Compound	Space group	Case	Method	Remark	Dipolar hyperfine coupling constant of ¹⁸¹Ta (T in A∥ = a_iso + 2T) [MHz]
monoclinic HfO2	P2_1/c	Ta_Hf-N_O complex, charge -1, spin 1/2, on the O site with 4 Hf at a mean 2.20 Å, about C1 symmetry, nucleus: Ta with 6 O at 2.05 to 2.24 Å and 1 N at 2.12 Å, part of the defect and with the most spin	PBEsol on HSE06 geometries	transition-metal guests' couplings missed their lab check; the orbital term is left out, and may be large; the isotropic part lacks core polarization	-51.3